DFT results

formula, space group, method, unit cell dimension a [Å], unit-cell parameter b [Å], c-axis lattice parameter [Å], crystal density [g/cm^3], mean nearest-neighbor separation [Å], angle between the a and c axes of the conventional cell [deg]
Cd2Hg3ZnTe6, Cm, DFT (LDA), 7.774, 13.47, 7.393, 7.110, 2.710, 90.02